Q: What does ωB97X-D3(BJ) give for the transition state of the gas-phase ligand exchange SiH3I + BH3 → SiH4 + BH2I (singlet path)?
A: The B-I distance (forming bond) is 2.32 Å and the Mayer bond order of the forming B-I bond is 0.74.